Computed values

[r2SCAN+U] YMoF6 (space group R-3): hole mass (in the ab plane) = 13 m_e
[r2SCAN+U] Cr1 Fe3 O8 Zn2 (space group #166): hole mass (in the ab plane) = 3.0 m_e, hole mass (along c) = 3.0 m_e
[DFT (r2SCAN)] Ce2O2S (space group P-3m1): hole mass (in the ab plane) = 7.9 m_e, hole mass (along c) = 3.9 m_e
[r2SCAN+rVV10] C13H11ClF2N2O3 (space group #2): hole mass (along [110]) = 3.3 m_e
[r2SCAN+rVV10] C22H19CuN3O5S (space group #1): hole mass (at 3° from [011]) = 22 m_e
[DFT (r2SCAN)] Ba1 F4 Li1 (space group #2): hole mass (at 22° from [10−1]) = 12 m_e, hole mass (at 14° from the normal to the ac plane) = 16 m_e, hole mass (at 6° from [101]) = 22 m_e
[DFT (r2SCAN)] Ac1 O6 Ru1 Sn1 (space group #163): hole mass (in the ab plane) = 3.4 m_e, hole mass (along c) = 3.3 m_e
[r2SCAN+rVV10] Cs2 Li1 Na1 Te2 (space group #115): hole mass (in the ab plane) = 0.97 m_e, hole mass (along c) = 3.9 m_e
[r2SCAN+rVV10] CmBr3 (space group Cmcm): hole mass (along c) = 0.42 m_e, hole mass (along b) = 2.9 m_e, hole mass (along a) = 4.6 m_e
[DFT (r2SCAN)] LuMg2MnH8 (space group P-3m1): hole mass (in the ab plane) = 3.7 m_e, hole mass (along c) = 2.1 m_e
[r2SCAN+rVV10] Br6 Cu1 Hg1 Na2 (space group #1): hole mass (at 11° from [011]) = 4.2 m_e, hole mass (at 17° from [11−1]) = 13 m_e, hole mass (at 15° from [1−11]) = 17 m_e
[DFT (r2SCAN)] Li2 O7 Se2 (space group #62): hole mass (along b) = 3.6 m_e, hole mass (along c) = 17 m_e, hole mass (along a) = 21 m_e
[r2SCAN+rVV10] Gd4Te3Se4 (space group C2/m): hole mass (along b) = 0.55 m_e, hole mass (at 10° from [101]) = 0.95 m_e, hole mass (at 11° from [10−1]) = 1.4 m_e
[DFT (r2SCAN)] Mo1 O6 Te1 (space group #148): hole mass (in the ab plane) = 4.0 m_e, hole mass (along c) = 2.5 m_e
[r2SCAN+rVV10] La1 P1 Se1 (space group #62): hole mass (along a) = 1.3 m_e, hole mass (along b) = 5.3 m_e, hole mass (along c) = 11 m_e
[r2SCAN+rVV10] Cl6 In2 Pb1 Tl2 (space group #12): hole mass (along b) = 0.86 m_e, hole mass (at 19° from a) = 0.99 m_e, hole mass (at 19° from the normal to the ab plane) = 9.5 m_e
[r2SCAN+rVV10] CsBeI3 (space group C2/m): hole mass (at 4° from [10−1]) = 0.80 m_e, hole mass (along b) = 2.4 m_e, hole mass (at 21° from the normal to the ab plane) = 8.3 m_e
[DFT (r2SCAN)] Ba2 N8 Sr1 U3 (space group #160): hole mass (in the ab plane) = 2.0 m_e, hole mass (along c) = 1.8 m_e
[r2SCAN+rVV10] Gd1 Li1 Se3 Sr1 (space group #12): hole mass (at 11° from [101]) = 0.42 m_e, hole mass (at 25° from c) = 2.1 m_e, hole mass (along b) = 4.2 m_e
[DFT (r2SCAN)] Bi1 Ca2 Na3 O6 (space group #70): hole mass (along a) = 3.4 m_e, hole mass (along c) = 3.5 m_e, hole mass (along b) = 13 m_e
[r2SCAN+U] H2 Li3 O9 P2 V1 (space group #12): hole mass (along b) = 8.3 m_e, hole mass (along c) = 30 m_e
[r2SCAN+rVV10] C36H26S4 (space group #2): hole mass (at 6° from a) = 1.6 m_e, hole mass (at 6° from c) = 14 m_e, hole mass (at 6° from the normal to the ac plane) = 21 m_e
[DFT (r2SCAN)] Ca1 O8 P2 Rb3 (space group #12): hole mass (at 23° from [101]) = 1.6 m_e, hole mass (along b) = 14 m_e, hole mass (at 7° from [10−1]) = 33 m_e
[DFT (r2SCAN)] F6 Rh1 Zn1 (space group #163): hole mass (in the ab plane) = 15 m_e